Q: What does SCAN+rVV10 give for NbLaCaBaO6 in Cm (remark: doubtful: it includes the strain energy of another functional's geometry)?
A: The energy relative to the composition-weighted average of Ba2LaNbO6 and Ca2LaNbO6 in their C2/m forms is 14.76 meV/atom.